First-principles data

Ga₅P₂As₃ in R3m, ε_biax = -4.5% in the (0001) plane, all other strains zero by GGA-PBE -> hole mass (harmonic mean over directions) 0.153 m_e, energy relative to the unstrained cell 54.57 meV/atom, mean in-plane stress, positive in tension -9.531 GPa
Mo-Ag compound MoAg in Cmmm, +1.2% uniaxial strain parallel to [100] by GGA-PBEsol -> density of states within about 0.2 eV of the Fermi level 0.658 states/eV per atom, mean Fermi velocity 5.918 10⁵ m/s, energy relative to the unstrained cell 0.166 meV/atom, uniaxial stress, positive in tension 0.167 GPa
collapsed tetragonal Fe₂CaAs₂, ε_biax = -2.4% in the (110) plane, all other strains zero by WC -> density of states within about 0.2 eV of the Fermi level 0.498 states/eV per atom
ZrHfSi₂O₈ in I-4 by GLLB-SC -> calculated band gap 7.45 eV
B3P2As in I-4m2, +0.5% uniaxial strain along [100] by GW (G0W0 from PBE) -> calculated band gap 1.76 eV
VCr3Si4 in R3, +2.4% biaxial strain in the (0001) plane by LDA -> volume 12.2 Å³/atom
B1 GeC by GGA-PBEsol -> bulk modulus 187 GPa
tantalum tungsten molybdenum sulfide TaW₂MoS₈ in P-6m2 by GFN1-xTB (tight binding) (remark: without LO-TO splitting) -> top optical phonon 443 cm-1
HfZrSiPd in Pm by PET-MAD-S 1.6 (machine-learned potential) (remark: without LO-TO splitting) -> top optical phonon 368 cm-1
HgCr2S4 in Fd-3m, -2% uniaxial strain along [001] by LDA -> net moment 0.85 μB/atom; vs measured: unstrained HgCr2S4 (spinel, Fd-3m): saturation moment per atom = 0.78 μB (in a saturating field, metamagnetic, spiral order in zero field)
Pb in Im-3m by SevenNet-0 (machine-learned potential) (remark: doubtful: the cell is unstable against strain in DFT) -> elastic constant C11 34.44 GPa, elastic constant C12 35.45 GPa, elastic constant C44 10.10 GPa
SnCs₂ClI₅ in I4mm by PET-OMat-S (machine-learned potential) (remark: without LO-TO splitting) -> top optical phonon 246 cm-1